Calculated properties

According to r2SCAN, Cd<sub>2</sub>Zn<sub>2</sub>Hg<sub>2</sub>S<sub>3</sub>Se<sub>3</sub> [#1] (P1 order with 56% unlike pairs) has a relative energy vs. Cm ordering of -0.458 meV/atom.